## transfer of one O atom from adsorbed CH₂C(CH₂)CH₂O to the Ru(0001) surface to leave adsorbed trimethylenemethane (TMM), tmm: trimethylenemethane
rev-vdW-DF2 results
remark: this method missed its lab check
activation energy from the adsorbed reactant: 0.69 eV